Relaxed structures from a DFT study of an O vacancy near the interface of Si4O5N2 on Si(001)

They can include metastable forms and reference structures, such as a clean host or a free molecule. Learned potentials proposed many of the starting structures, and made any amorphous part.

A reaction's end (H7N22O53Si154, charge +1), relaxed in HSE06:
236
Lattice="11.5491 0 0 0 11.5491 0 -0.5436 -0.5228 28.8671" pbc="T T T"
O 10.933 7.276 0.155
O 0.398 11.345 0.316
O 3.313 11.312 0.348
Si 10.306 11.412 0.511
Si 9.313 3.809 0.566
Si 4.953 11.261 0.631
Si 2.191 3.57 0.65
H 5.117 6.039 0.696
Si 4.523 7.535 0.691
Si 5.194 3.387 0.806
Si 9.495 7.445 0.998
Si 2.217 7.549 1.033
Si 1.849 11.347 1.124
Si 9.577 1.778 1.826
O 5.598 8.02 1.803
Si 1.758 5.498 2.04
Si 9.575 9.57 1.967
Si 5.489 1.525 2.111
Si 1.85 1.829 2.225
Si 5.509 5.244 2.19
Si 9.394 5.505 2.21
Si 5.563 9.629 2.288
Si 1.828 9.418 2.383
Si 7.591 1.723 3.258
Si 11.368 1.858 3.415
Si 7.64 9.639 3.393
Si 3.608 5.583 3.518
Si 7.462 5.623 3.479
Si 11.387 5.553 3.458
Si 11.35 9.448 3.526
Si 3.708 1.726 3.622
Si 3.711 9.544 3.728
Si 7.517 7.632 4.744
Si 7.584 -0.068 4.812
Si 7.507 3.63 4.751
Si 11.36 7.498 4.828
Si 11.378 11.447 4.783
Si 3.716 3.68 4.914
Si 11.385 3.691 4.872
Si 3.704 7.52 4.899
Si 3.661 11.439 5.034
Si 9.484 -0.105 6.185
Si 1.757 3.689 6.239
Si 5.653 3.676 6.225
Si 9.427 3.698 6.178
Si 1.736 7.531 6.202
Si 9.424 7.536 6.164
Si 5.649 7.554 6.204
Si 1.686 11.432 6.244
Si 5.666 11.423 6.22
Si 1.719 9.48 7.538
Si 9.452 9.489 7.519
Si 1.741 1.778 7.606
Si 5.631 1.763 7.594
Si 9.459 1.786 7.574
Si 1.753 5.627 7.589
Si 5.656 5.626 7.566
Si 9.427 5.627 7.555
Si 5.623 9.487 7.561
Si 3.687 1.754 8.924
Si 7.542 1.758 8.945
Si 3.705 5.634 8.925
Si 11.362 5.632 8.935
Si 3.654 9.499 8.876
Si 7.545 9.494 8.916
Si 11.367 9.493 8.906
Si 11.377 1.781 8.953
Si 7.541 5.631 8.96
Si -0.166 -0.155 10.313
Si 3.664 -0.165 10.288
Si 7.528 -0.157 10.326
Si -0.167 3.694 10.295
Si 3.691 3.677 10.264
Si 7.528 3.68 10.278
Si -0.168 7.593 10.273
Si 3.665 7.6 10.258
Si 7.537 7.587 10.285
Si 9.444 3.645 11.616
Si 1.777 3.661 11.637
Si 5.603 3.685 11.629
Si 9.469 7.613 11.63
Si 5.588 7.666 11.611
Si 1.768 -0.165 11.691
Si 5.569 -0.157 11.666
Si 9.463 -0.149 11.683
Si 1.752 7.565 11.656
Si 9.488 5.618 12.836
Si 5.54 5.697 12.841
Si 5.566 1.761 13.018
Si 1.759 5.592 12.96
Si 1.75 1.761 13.062
Si 9.447 1.765 13.057
Si 1.806 9.467 13.081
Si 5.618 9.527 13.114
Si 9.452 9.5 13.076
Si 7.519 5.778 14.031
Si -0.21 5.443 14.247
Si 3.699 5.675 14.302
Si -0.181 1.717 14.441
Si 7.483 1.727 14.38
Si 3.677 1.816 14.437
Si -0.15 9.425 14.401
Si 3.714 9.462 14.527
Si 7.558 9.632 14.516
Si 7.331 3.865 15.277
Si -0.125 7.366 15.528
Si 7.53 7.547 15.578
Si 3.612 3.814 15.74
Si -0.186 -0.228 15.807
Si 3.732 -0.096 15.816
Si -0.265 3.623 15.833
Si 3.739 7.471 15.864
Si 7.616 -0.007 16.059
Si 9.062 3.863 16.747
Si 5.624 4.449 16.788
Si 9.481 7.08 16.769
Si 5.784 6.8 16.94
Si 1.69 6.878 16.921
Si 1.744 0.194 17.02
H 1.728 1.694 17.009
Si 1.705 4.375 17.06
Si 5.569 -0.031 17.319
N 9.283 5.43 17.413
Si 9.676 -0.034 17.475
O 8.29 2.759 17.766
O 1.389 7.839 18.224
O 5.35 10.124 18.215
O 6.034 3.952 18.332
N 5.637 1.352 18.432
N 9.75 7.639 18.405
O 9.462 10.236 18.448
O 10.236 1.115 18.535
O 1.978 3.716 18.547
O 6.285 6.984 18.496
Si 6.892 2.601 18.6
Si 9.686 6.017 18.946
Si 1.839 -0.043 19.356
Si 9.377 8.944 19.413
O 11.116 5.457 19.461
N 3.551 -0.093 19.619
O 3.412 8.677 19.572
Si 4.419 9.952 19.558
Si 1.807 8.378 19.682
Si 4.53 1.33 19.796
N 1.039 1.496 19.944
Si 7.13 7.076 19.878
Si 10.864 1.322 20.036
Si 1.914 3.048 20.026
N 7.793 8.676 20.017
N 1.184 9.996 20.043
O 7.396 2.315 20.102
N 8.473 5.938 20.126
N 3.471 2.53 20.578
O 1.346 7.111 20.675
O 10.37 9.033 20.745
O 7.547 -0.298 20.833
Si 0.435 5.714 20.809
O 5.404 9.715 20.816
O 10.612 -0.005 20.911
O 10.14 2.49 20.903
H 6.134 6.851 20.929
O 1.312 4.307 20.965
Si 7.005 9.748 21.075
Si 7.035 1.192 21.235
Si -0.101 10.193 21.169
N 5.356 1.172 21.345
Si 9.003 5.651 21.725
N 10.736 5.887 22.024
H 2.892 0.525 22.097
Si 3.869 1.616 22.076
O 8.632 4.161 22.222
Si 9.242 2.671 22.262
O 7.976 1.669 22.457
O 8.083 6.681 22.576
O 7.296 9.26 22.608
O 0.539 10.361 22.665
Si 7.215 7.812 23.319
O 5.63 7.417 23.385
O 10.149 2.438 23.571
O 3.946 2.039 23.656
H 1.267 4.777 23.694
Si 10.943 6.176 23.707
O 10.781 7.757 24.071
Si 0.995 10.885 24.152
N 0.841 5.47 24.293
O 2.493 -0.056 24.379
H 7.035 4.418 24.358
O 3.222 8.082 24.353
O 9.643 5.549 24.468
O 0.027 0.535 24.62
Si 4.701 7.51 24.701
Si 3.574 1.035 24.917
Si 10.467 1.653 24.938
N 7.817 7.753 24.929
N 0.873 9.481 25.127
N 7.108 4.967 25.203
Si 8.382 6.102 25.317
Si 10.899 8.754 25.346
O 4.891 0.244 25.434
O 4.611 6.041 25.42
Si 2.183 8.491 25.547
O 9.777 9.904 25.465
O 9.195 0.912 25.616
N 5.364 8.61 25.845
Si 1.33 5.544 25.938
O 10.992 2.757 25.986
Si 7.045 8.826 26.049
N 7.261 10.545 26.053
O 3.051 1.947 26.155
Si 5.741 5.159 26.2
O 1.795 7.065 26.215
Si 8.891 11.011 26.261
O 2.47 4.469 26.352
Si 5.904 -0.107 26.663
O 10.882 7.899 26.715
O 2.94 9.347 26.681
N 5.097 3.682 26.797
N 8.857 6.159 26.949
Si 3.398 3.307 26.99
N -0.005 5.24 26.993
Si 4.433 9.072 27.19
O 6.42 1.276 27.335
Si -0.394 3.601 27.339
Si 10.455 6.499 27.414
O 6.274 5.977 27.529
O 7.418 8.358 27.566
Si 6.078 2.754 27.917
N 5.086 10.502 27.898
O 9.217 11.011 27.856
Si 7.627 6.785 27.965
O 0.739 2.834 28.192
O 4.331 7.836 28.237
O 9.911 3.586 28.34
O 7.45 3.39 28.474
H 1.272 7.251 28.504
N 3.193 3.114 28.733

A reaction's end (H7N22O53Si154, charge +1), relaxed in HSE06:
236
Lattice="11.5491 0 0 0 11.5491 0 -0.5436 -0.5228 28.8671" pbc="T T T"
O 10.947 7.241 0.157
O 0.385 11.38 0.311
O 3.288 11.378 0.32
Si 10.295 11.434 0.52
Si 9.291 3.817 0.561
Si 4.92 11.316 0.647
Si 2.185 3.596 0.655
Si 5.177 3.474 0.81
Si 4.654 7.371 0.863
Si 9.541 7.443 1.048
Si 2.316 7.592 1.05
Si 1.835 11.39 1.124
Si 9.557 1.796 1.834
O 5.705 8.197 1.786
Si 5.462 5.443 1.985
Si 1.773 5.54 2.038
Si 9.566 9.597 1.975
Si 5.475 1.598 2.091
Si 1.844 1.862 2.237
Si 9.359 5.498 2.23
Si 5.542 9.751 2.322
Si 1.828 9.454 2.374
Si 7.571 1.764 3.263
Si 11.358 1.886 3.418
Si 11.385 5.567 3.44
Si 7.372 5.652 3.422
Si 7.63 9.7 3.413
Si 3.643 5.57 3.497
Si 11.353 9.472 3.524
Si 3.706 1.752 3.626
Si 3.691 9.569 3.745
Si 7.488 3.689 4.733
Si 7.499 7.651 4.713
Si 11.374 -0.077 4.783
Si 7.592 -0.017 4.83
Si 11.351 7.513 4.817
Si 3.708 3.705 4.918
Si 11.377 3.719 4.874
Si 3.697 7.518 4.877
Si 3.66 -0.082 5.042
Si 9.406 7.559 6.143
Si 1.682 -0.091 6.246
Si 5.666 -0.101 6.225
Si 9.489 -0.07 6.196
Si 1.752 3.707 6.238
Si 5.646 3.696 6.223
Si 9.408 3.73 6.164
Si 1.733 7.545 6.188
Si 5.64 7.576 6.189
Si 9.419 5.654 7.545
Si 1.714 9.495 7.527
Si 9.445 9.509 7.509
Si 1.731 1.801 7.61
Si 5.629 1.788 7.597
Si 9.458 1.823 7.575
Si 1.746 5.646 7.585
Si 5.651 5.649 7.558
Si 5.619 9.503 7.554
Si 3.683 1.773 8.922
Si 7.54 1.778 8.946
Si 3.7 5.653 8.92
Si 11.355 5.652 8.929
Si 3.649 9.515 8.869
Si 7.541 9.51 8.91
Si 11.362 9.509 8.897
Si 11.37 1.804 8.957
Si 7.536 5.651 8.954
Si -0.171 -0.14 10.307
Si 3.66 -0.15 10.283
Si 7.526 -0.141 10.321
Si -0.17 3.717 10.296
Si 3.688 3.696 10.261
Si 7.525 3.7 10.276
Si -0.171 7.611 10.269
Si 3.662 7.617 10.254
Si 7.535 7.604 10.281
Si 1.775 3.678 11.635
Si 5.601 3.7 11.627
Si 9.441 3.661 11.616
Si 9.467 7.627 11.627
Si 5.585 7.68 11.608
Si 1.764 -0.152 11.685
Si 5.566 -0.145 11.661
Si 9.46 -0.138 11.681
Si 1.749 7.58 11.653
Si 9.487 5.632 12.837
Si 5.539 5.711 12.84
Si 5.564 1.773 13.014
Si 1.758 5.607 12.959
Si 1.748 1.774 13.057
Si 9.447 1.777 13.054
Si 1.803 9.481 13.079
Si 5.617 9.54 13.11
Si 9.451 9.512 13.075
Si 7.518 5.788 14.031
Si -0.21 5.454 14.247
Si 3.698 5.686 14.301
Si -0.181 1.726 14.439
Si 7.482 1.735 14.377
Si 3.675 1.826 14.434
Si -0.151 9.435 14.4
Si 3.713 9.472 14.524
Si 7.557 9.64 14.514
Si 7.331 3.872 15.276
Si -0.123 7.376 15.529
Si 7.53 7.556 15.579
Si 3.613 3.822 15.739
Si -0.185 -0.219 15.807
Si 3.732 -0.088 15.815
Si -0.262 3.63 15.832
Si 3.738 7.48 15.862
Si 7.617 0 16.058
Si 9.063 3.867 16.743
Si 5.626 4.456 16.788
Si 9.482 7.085 16.766
Si 5.783 6.806 16.938
Si 1.693 6.884 16.92
Si 1.745 0.197 17.021
H 1.728 1.696 17.027
Si 1.708 4.38 17.062
Si 5.571 -0.027 17.316
N 9.282 5.435 17.41
Si 9.677 -0.032 17.476
O 8.295 2.764 17.77
O 1.393 7.843 18.228
O 5.356 10.13 18.218
O 6.037 3.957 18.333
N 5.641 1.355 18.435
N 9.754 7.639 18.407
O 6.282 6.989 18.498
O 9.466 10.236 18.45
O 10.236 1.107 18.55
Si 6.896 2.606 18.6
O 1.985 3.72 18.551
Si 9.689 6.016 18.941
Si 1.843 -0.045 19.358
Si 9.383 8.944 19.412
O 11.118 5.455 19.459
N 3.556 -0.092 19.623
O 3.42 8.678 19.578
Si 4.425 9.954 19.559
Si 1.815 8.378 19.684
Si 4.534 1.331 19.796
N 1.046 1.494 19.949
Si 7.132 7.077 19.873
Si 10.873 1.314 20.044
Si 1.919 3.047 20.027
N 7.799 8.675 20.019
O 7.397 2.32 20.105
N 8.473 5.934 20.122
N 1.192 9.994 20.055
N 3.475 2.528 20.588
O 1.353 7.109 20.676
O 10.372 9.032 20.749
O 7.558 -0.297 20.837
Si 0.44 5.714 20.803
O 5.411 9.717 20.819
O 10.635 -0.005 20.94
O 10.146 2.485 20.907
H 6.142 6.853 20.931
O 1.312 4.305 20.968
Si 7.013 9.75 21.071
Si 7.038 1.193 21.233
Si -0.093 10.181 21.181
N 5.361 1.165 21.346
Si 9.006 5.646 21.717
N 10.735 5.894 22.015
H 2.888 0.519 22.099
Si 3.874 1.602 22.078
O 8.645 4.157 22.231
Si 9.249 2.663 22.262
O 7.975 1.671 22.46
O 8.083 6.67 22.58
O 7.307 9.259 22.608
O 0.537 10.307 22.69
Si 7.219 7.809 23.307
O 5.627 7.436 23.384
O 10.155 2.421 23.573
O 3.967 2 23.668
H 1.201 4.687 23.675
Si 10.954 6.171 23.694
O 10.813 7.746 24.091
Si 1.001 10.851 24.167
N 0.838 5.426 24.261
O 2.5 -0.095 24.378
H 7.198 4.272 24.414
O 3.229 8.103 24.394
O 9.653 5.545 24.461
O 0.03 0.505 24.62
Si 4.702 7.51 24.698
Si 3.58 0.992 24.92
Si 10.467 1.622 24.933
N 7.814 7.734 24.925
N 7.138 4.937 25.172
N 0.894 9.471 25.187
Si 8.398 6.1 25.302
O 4.613 6.007 25.371
Si 10.915 8.736 25.374
O 4.875 0.178 25.457
O 9.776 9.873 25.489
O 9.184 0.88 25.592
Si 2.184 8.452 25.606
Si 1.318 5.485 25.907
N 5.373 8.548 25.891
O 10.982 2.717 25.994
Si 7.054 8.811 26.045
Si 5.724 5.06 26.073
N 7.252 10.521 26.059
O 3.052 1.901 26.156
O 1.769 7.003 26.182
O 2.469 4.419 26.295
Si 8.886 10.993 26.269
Si 5.878 -0.166 26.695
O 10.882 7.867 26.732
N 5.096 3.647 26.762
O 2.946 9.169 26.835
N 8.867 6.13 26.941
Si 3.38 3.27 26.98
N -0.005 5.196 26.976
Si -0.405 3.564 27.347
Si 4.467 8.947 27.281
O 6.364 1.226 27.373
O 6.252 6.042 27.433
Si 10.481 6.458 27.423
O 7.438 8.345 27.566
H 5.461 6.686 27.721
Si 6.057 2.725 27.936
N 5.089 10.414 27.939
O 9.199 11.018 27.86
Si 7.725 6.804 27.989
O 0.722 2.807 28.206
O 4.507 7.548 28.213
O 9.893 3.591 28.334
O 7.446 3.387 28.422
H 1.361 7.262 28.515
N 3.175 3.115 28.705
